{"formula": "F7 Fe1 Re1", "sg": "C222_1, no. 20", "xc": "r2SCAN+U+rVV10", "largest atom-resolved magnetic moment [Bohr magnetons]": 3.76, "μ_0M_s [T]": 0.00, "magnitude of the spin polarisation of the Fermi-level density of states [%]": 0.00, "E(lowest non-FM order) − E(FM) [meV per magnetic atom]": -78}
{"formula": "Cu1 Rh1 Ta1", "sg": "Pnma, no. 62", "case": "(210) surface", "xc": "r2SCAN", "workfunction [eV]": 4.89}
{"formula": "Bi1 Fe3 O6", "sg": "Pm, no. 6", "xc": "r2SCAN+U+rVV10", "magnetization M [μB/atom]": 0.00}
{"formula": "ordered GaAs0.75P0.25", "sg": "I-42m, no. 121", "xc": "r2SCAN", "bulk modulus K [GPa]": 76}
{"formula": "LiNi5CoO8", "sg": "Immm", "case": "transition: Néel", "xc": "HSE06 fit to orders", "MFA antiferromagnetic ordering temperature T_N by total-energy mapping with the HSE06 hybrid functional [K]": 419, "paramagnetic Curie temperature θp by energy-mapping analysis with HSE06 [K]": -435, "magnon bandwidth W from a fit to HSE06 energies of magnetic configurations [meV]": 113, "spin-wave velocity vsw from exchange constants fitted to magnetic orders in HSE06 [km/s]": 40.9}
{"formula": "C3 N1 Nb4", "sg": "R-3m, no. 166", "xc": "r2SCAN", "ΔEf [eV atom⁻¹]": -0.80}
{"formula": "Ba1 Cr2 F9 Na1", "sg": "P2_1/c, no. 14", "xc": "r2SCAN+U", "bulk modulus K [GPa]": 57}
{"formula": "Hf3 Tc4 W2 Zn1", "sg": "P4/mmm, no. 123", "xc": "the RPA on the bulk modulus (on r2SCAN's orbitals)", "bulk modulus in the random-phase approximation [GPa]": 209}
{"formula": "Be1 Sb2 Si2", "sg": "R-3m, no. 166", "xc": "r2SCAN+rVV10", "ΔEf [eV atom⁻¹]": 0.20}
{"formula": "Nb7 Se12 Te4 Ti2 W1", "sg": "P-6m2, no. 187", "xc": "r2SCAN", "cell volume per atom [Å³ per atom]": 21.8}
{"formula": "Ta3B", "sg": "R-3c", "case": "(01-15) surface", "xc": "r2SCAN", "surface energy per unit area [J m-2]": 2.82}
{"formula": "Al1 In1 Nb1 Se5", "sg": "P-1, no. 2", "xc": "r2SCAN+rVV10", "ΔEf [eV atom⁻¹]": -0.89}
{"formula": "Mg1 O3 V2", "sg": "I4/mmm, no. 139", "xc": "r2SCAN+U", "shear modulus G [GPa]": 109, "Young's modulus of elasticity [GPa]": 273}
{"formula": "Cr3 Ge1", "sg": "P4/mmm, no. 123", "xc": "r2SCAN", "magnetization M [μB/atom]": 0.74}
{"formula": "Au1 Cr1 Cu1 O5", "sg": "I4/mmm, no. 139", "xc": "r2SCAN+U", "cell volume per atom [Å³ per atom]": 14.2}
{"formula": "ferric arsenate", "sg": "C222_1, no. 20", "xc": "r2SCAN+U+rVV10", "magnetization M [μB/atom]": 0.00}
{"formula": "AlNb3O6", "sg": "P-1", "xc": "r2SCAN", "cell volume per atom [Å³ per atom]": 12.7}
{"formula": "α-SrCr2O4", "xc": "r2SCAN+U", "magnetization M [μB/atom]": 0.00}
{"formula": "C14 Laves phase NbFe2", "sg": "P6_3/mmc, no. 194", "case": "double counting: fixed, bands: pbesol, kelvin: 600", "xc": "PBEsol+DMFT at 600 K with a fixed double counting", "magnetic-ion contribution to the states at the poorer edge of the DMFT gap (0 if there is no gap or a wide band sets it) [%]": 0.00}
{"formula": "Ag1 Cu1 O1", "sg": "Cmme, no. 67", "xc": "r2SCAN", "volumetric mass density [g/cc]": 6.88, "E_coh [eV atom⁻¹]": 3.56}
{"formula": "Be1 F6 Mn1", "sg": "C2, no. 5", "xc": "r2SCAN", "largest atom-resolved magnetic moment [Bohr magnetons]": 2.31, "μ_0M_s [T]": 0.00, "E(lowest non-FM order) − E(FM) [meV per magnetic atom]": -1}
{"formula": "Cr1 Lu3 Nd3 Sb1 Te1", "sg": "P-6, no. 174", "xc": "PBEsol", "volumetric mass density [g/cc]": 8.67, "E_compound − E_competing phases [meV per atom]": 87, "Fermi-level density of states [per eV per atom]": 0.79}
{"formula": "FeMoO4", "sg": "P21", "xc": "r2SCAN+U", "calculated bandgap energy [eV]": 1.03}
{"formula": "L12 NiPt3", "sg": "Pm-3m", "xc": "r2SCAN", "shear modulus G [GPa]": 95, "Young's modulus of elasticity [GPa]": 254}
{"formula": "NiCo3S4", "sg": "P-3m1", "xc": "r2SCAN+rVV10", "cell volume per atom [Å³ per atom]": 14.0}
{"formula": "Ag1 Au1 Se1", "sg": "C2/m, no. 12", "xc": "r2SCAN", "volumetric mass density [g/cc]": 9.24, "E_compound − E_competing phases [meV per atom]": 6, "E_coh [eV atom⁻¹]": 3.05, "Fermi-level density of states [per eV per atom]": 0.06}
{"formula": "half-Heusler VNiSb", "xc": "r2SCAN+rVV10", "magnetization M [μB/atom]": 0.67}
{"formula": "Al2 Hf4 Si1 W1", "sg": "I4/mcm, no. 140", "xc": "HSE06", "calculated bandgap energy [eV]": 0.00}
{"formula": "Ba1 Ni2 O6 Si1", "sg": "R-3m, no. 166", "xc": "r2SCAN+U", "volumetric mass density [g/cc]": 4.99, "E_compound − E_competing phases [meV per atom]": 47, "Fermi-level density of states [per eV per atom]": 0.07}
{"formula": "Sb4 Sr3 Y2", "sg": "R3, no. 146", "xc": "r2SCAN", "ΔEf [eV atom⁻¹]": -1.25}
{"formula": "Au1 Ca6 O8", "sg": "I4/mmm, no. 139", "xc": "r2SCAN", "bulk modulus K [GPa]": 106}
{"formula": "Au2 Ir2 Te5", "sg": "R3m, no. 160", "xc": "r2SCAN+rVV10", "volumetric mass density [g/cc]": 10.91, "E_compound − E_competing phases [meV per atom]": 172, "E_coh [eV atom⁻¹]": 4.01, "Fermi-level density of states [per eV per atom]": 0.39}